## Al₇MnCu₈O₁₆ in No. 12
B3LYP results
remark: the magnetic order is undecided
maximum local magnetic moment: 3.32 μ_B
volume magnetization μ0M: 0.14 T
FM stabilisation energy against the most favourable competing order: 0.0 meV per magnetic atom

## PdAl15W8O48 in C2
HSE results
remark: the magnetic order is undecided
maximum local magnetic moment: 0.53 μ_B
volume magnetization μ0M: 0.02 T